Bi2Sb4SeTe8 (Cm), biaxially strained by +2.4% in the (001) plane by r2SCAN+D3(BJ) => average volume per atom 33.6 Å^3/atom
MgCdZn2Se2S2 (Cm) by HSE => average volume per atom 23.6 Å^3/atom
LiAgC2 (P-6m2), -3% biaxial strain in the (0001) plane by r²SCAN => average volume per atom 15.4 Å^3/atom
KGdSSe (R3m) by MACE-MPA-0 (machine-learned potential) => average volume per atom 28.5 Å^3/atom
Y3BiO6 (R-3) by r²SCAN => average volume per atom 15.6 Å^3/atom
BaCeCo2O6 (P4/mmm), at 6 GPa by GGA-PBEsol => average volume per atom 10.5 Å^3/atom
Fe3CoPtNi7 (Pmmm), biaxially strained by +1% in the (001) plane by GGA-PBEsol => average volume per atom 11.2 Å^3/atom
Cu2HgTiS4 (I-42m), +1.5% strain applied along the [100] axis by HSE => average volume per atom 20.4 Å^3/atom